Simulation summary

1. Mn$_2$FeAuN (space group No. 123): r²SCAN absorptive part ε$_2$ of the interband dielectric function averaged from 800 to 2500 nm 22
2. Tb$_3$ReO$_7$ (space group No. 38): r²SCAN Tb 5d orbital occupancy per atom 1.2, DOS-weighted average of E − E$_{VBM}$ over occupied Tb 5d states -4.66 eV, Re 5d orbital occupancy per atom 4.3, DOS-weighted average of E − E$_{VBM}$ over occupied Re 5d states -4.98 eV, O 2p orbital occupancy per atom 4.9, DOS-weighted average of E − E$_{VBM}$ over occupied O 2p states -4.33 eV
3. 2H-barium nickelate: r2SCAN+U energy separation between the two highest valence bands 0.00 eV
4. Mg4NiGa (space group C2/c): r²SCAN Ni 3d orbital occupancy per atom 9.1, Ni 3d-band center vs. E$_F$ (occupied states) -1.64 eV, Ga 4s orbital occupancy per atom 1.7, Ga 4s-band center vs. E$_F$ (occupied states) -6.23 eV, Ga 4p orbital occupancy per atom 3.6, Ga 4p-band center vs. E$_F$ (occupied states) -2.38 eV